crystal  space group  system  method  remark  hole mass (harmonic mean over directions) [m_e]
Cd5ZnSSe5  Cm  +2.4% uniaxial strain along [010], other dimensions held  LAK  -  0.347
In3GaAlP5  Imm2  -  DFT (PBEsol)  -  0.191
Bi1 Ga1 In2 O6  R3, rhombohedral  -  DFT (LDA)  -  1.866
YNbO4 (yttrium niobate)  I-4m2, tetragonal  +2% uniaxial deformation along [110]  DFT (PBE)  doubtful  2.790